First-principles data

Q: What does GGA-PBEsol give for Co (P63/mmc) (under uniaxial tension along [10-11], all other stress components relaxed)?
A: The true tensile stress (at 1% tensile strain) is 2.90 GPa, the true tensile stress (at 2.5% tensile strain) is 7.12 GPa, the true tensile stress (at 5% tensile strain) is 13.5 GPa, the true tensile stress (at 6.2% tensile strain) is 16.2 GPa, the true tensile stress (at 7.5% tensile strain) is 17.7 GPa and the true tensile stress (at 8.1% tensile strain) is 17.6 GPa.

Task: estimate the GGA-PBEsol result for an ordered alloy with Zr on 1 of 16 Cu sites in Cu (Fm-3m) (neutral Cu15Zr cell of symmetry Fmmm, in tension along [110], other stresses relaxed).
Answer: true tensile stress (at 1% tensile strain) 1.13 GPa, true tensile stress (at 2.5% tensile strain) 2.44 GPa, true tensile stress (at 5% tensile strain) 3.61 GPa, true tensile stress (at 6.2% tensile strain) 3.77 GPa, true tensile stress (at 7.5% tensile strain) 3.67 GPa and true tensile stress (at 10% tensile strain) 2.26 GPa

Q: What does GGA-PBEsol give for ordered Ti-for-Mo substitution (1 per 16 Mo sites) in Mo (Im-3m) (charge-neutral Mo15Ti cell with Pm-3m symmetry, uniaxial tensile loading along [100], all other stress components relaxed to zero)?
A: The true tensile stress (at 13.8% tensile strain) is 30.3 GPa, the true tensile stress (at 15% tensile strain) is 30.2 GPa, the true tensile stress (at 16.2% tensile strain) is 29.3 GPa and the true tensile stress (at 17.5% tensile strain) is 27.6 GPa.